Crystal; Space group; Case; Theory; Result
RhTaP; Pnma, #62; antimony substitutional on phosphorus (SbP), on 1 of 8 sublattice sites; r2SCAN meta-GGA; substitution energy E_sub 2.35 eV
GaTaOCl4; C2, #5; 2D sheet, 1L; rVV10; conduction band minimum below the vacuum level 5.25 eV
Pt4Zr3Sb4; I-42m, #121; neutral zirconium vacancy (VZr) (site 1 of 2), relative to the pure elements, supercell of 33 atoms; r2SCAN meta-GGA; formation energy E_f 4.99 eV
WTa4C2N3; P3m1, #156; -; GGA-PBEsol; DOS near EF (about ±0.4 eV) 0.289 states/eV per atom